Computed values

| Compound | Symmetry | Case | Method | Result |
|---|---|---|---|---|
| monoclinic InGaZnO4 | P2/m, #10 | complex of N on the O site and N on the O site, Ga and Zn ordered in rows, charge -1, spin 1/2, on the O site with 2 Ga and 2 Zn at a mean 2.03 Å and the O site with 2 Ga and 2 Zn at a mean 2.03 Å, about C1 symmetry, nucleus: Zn with 1 N at 1.98 Å and 3 O at 1.98 to 2.01 Å, 1.98 Å from the atom with the most spin | DFT-HSE06 | quadrupole coupling eQVzz/h of ⁶⁷Zn -13.4 MHz; field-gradient asymmetry η 0.24; net spin on the atom (in its Voronoi cell) 0.004 electrons; net s spin on the atom (in its PAW sphere) -0.006 electrons; net p spin on the atom (in its PAW sphere) -0.005 electrons; net d spin on the atom (in its PAW sphere) 0.012 electrons |
| B4 ZnO | - | Pd on the Zn site, charge +1, spin 3/2, about C3v symmetry, nucleus: Zn with 4 O at 1.96 to 2.01 Å, 3.29 Å from the atom with the most spin, mean of 3 alike | DFT-HSE06 | quadrupole coupling eQVzz/h of ⁶⁷Zn 9.46 MHz; field-gradient asymmetry η 0.11; net spin on the atom (in its Voronoi cell) 0.003 electrons; net s spin on the atom (in its PAW sphere) -0.001 electrons; net d spin on the atom (in its PAW sphere) 0.004 electrons |
| wurtzite AlN | - | complex of Zn on the Al site and Mg on the Al site, charge -1, spin 1/2, about Cs symmetry, nucleus: Zn with 4 N at 1.97 to 2.11 Å, part of the defect, 2.11 Å from the atom with the most spin | PBEsol on HSE06 geometries | quadrupole coupling eQVzz/h of ⁶⁷Zn 33.5 MHz; net spin on the atom (in its Voronoi cell) 0.065 electrons |